[DFT (r2SCAN)] Sc2WRu3 (Cmmm): mean imaginary part of the interband dielectric function from 800 to 2500 nm = 30
[DFT (r2SCAN)] Y2CuAu3Ga4 (P-4m2): position of the reflectivity dip = 430 nm, reflectivity at the dip = 43 %
[DFT (r2SCAN)] BaScIn (P4/nmm): DOS at the Fermi level = 0.049 per eV per atom
[r²SCAN+rVV10 shifted to the HSE06 gap] Bi2SnS4 (C2/m): calculated absorption onset relative to the band gap = 0.39 eV, E_onset (direct absorption, α = 10/μm) = 1.88 eV, 589 nm absorption coefficient due to k-conserving transitions = 15 per μm, maximum theoretical PV efficiency for a 0.5-micrometer-thick absorber (direct absorption only) = 18.6 %
[DFT (r2SCAN)] Pb4P6N12S (I-43m): calculated band gap Eg = 2.58 eV
[DFT (r2SCAN)] MnNi8 (I4/mmm): CIELAB lightness L* = 84, a* = -2, CIE 1976 b* coordinate = 2, CIELAB chroma = 3
[DFT (r2SCAN)] MgZr2Ga9 (P4/mmm): worst-axis resistivity scaling figure of merit ρ0 × λ = 12.9 ×10⁻¹⁶ Ω m²
[DFT (r2SCAN)] LaIr6Ge4 (P-6m2): mean imaginary part of the interband dielectric function from 800 to 2500 nm = 28